DFT results

With HSE06 (partly with r2SCAN force constants) + T-matrix and Boltzmann transport, we obtain for Pb on the C site in 3C-silicon carbide (q = +3, S = 3/2, without phonon–carrier scattering, n_def = 1×10²⁰ cm⁻³) (remark: the same calculation in r2SCAN missed its lab check on dopants that give free carriers; leaves out scattering by the defect's spin or reorientation; from a small supercell, whose images affect the defect strongly) a mean phonon-defect scattering rate from the mass change alone (2 THz) of 5.5 ns⁻¹, a mean phonon-defect scattering rate from the mass change alone (3 THz) of 86 ns⁻¹, a mean phonon-defect scattering rate from the mass change alone (4 THz) of 920 ns⁻¹, a mean phonon-defect scattering rate from the mass change alone (6 THz) of 120 ns⁻¹, a mean phonon-defect scattering rate from the mass change alone (8 THz) of 65 ns⁻¹ and a mean phonon-defect scattering rate from the mass change alone (12 THz) of 79 ns⁻¹.